{"formula": "O vacancy near the monoclinic-HfO₂(001)/amorphous-SiO₂ interface", "case": "6.0 Å into the amorphous SiO2 from interface 1, total charge 0, reaction: Si-Si + HCl → Si-Cl + H-Si", "xc": "r2SCAN+rVV10", "remark": "one path at one site in one model; not checked against measurements", "TS energy referenced to the separated reactants, neutral site and gas-phase HCl [eV]": 1.11, "final-state energy relative to the isolated neutral site and gas-phase HCl [eV]": -0.82}
{"formula": "a regular As-As bond near the interface of Al2O3 on As-terminated In0.5Ga0.5As(001)", "case": "1.2 Å into the In0.5Ga0.5As from interface 1, the upper As-terminated (001) face of In0.5Ga0.5As against Al2O3, total charge 0, reaction: among the atoms of As-As + HCl, a step that breaks As-As and As-H and forms As-As and As-H", "xc": "r2SCAN", "remark": "one path at one site in one model; a more direct path may be much lower; not checked against measurements", "TS energy referenced to the separated reactants, neutral site and gas-phase HCl [eV]": 0.80}